HSE06@PBE predicts that GeSiO4 (Pmmm) (on the lattice of SnSiO4) has a calculated Eg of 2.40 eV.

PBE gives SnMgGe2Sb4 (Cm) (-1.5% uniaxial strain along [010]) a density of electronic states g(E) within roughly 0.2 eV on either side of the Fermi level of 0.372 states/eV per atom and a longitudinal stress in uniaxial tension (+) or compression (−) of -1.496 GPa.

PBEsol predicts that the niobium vanadium oxide NbV3O8 (Cmmm) (+1.12% shear strain between [001] and [010]) has an average nearest-neighbor distance ⟨dNN⟩ of 1.931 angstrom, a shortest V–neighbor distance in the first coordination shell of 1.900 angstrom and a maximum distance from V to its first-shell neighbors of 1.968 angstrom.

MACE-MPA-0+D3(BJ) (machine-learned potential) predicts that Al2In2PAs3 (Pmm2) has a Hill shear modulus of 27.85 GPa, an isotropic Young's modulus in the Voigt–Reuss–Hill (VRH) scheme of 74.21 GPa, a Voigt-Reuss-Hill Poisson ratio ν_VRH of 0.332, a Vickers hardness (empirical model) of 4.206 GPa, a longitudinal wave speed cL in a polycrystal of 4.950 km/s and a transverse sound velocity vt of the polycrystalline aggregate of 2.482 km/s.